Task: estimate the ωB97M(2)//PBE0-D3(BJ) result for the gas-phase reaction [In(OEt)]2 → 2 In(OEt) (remark: not checked against measurements).
Answer: reaction enthalpy for dissociation at 298 K 159.1 kJ/mol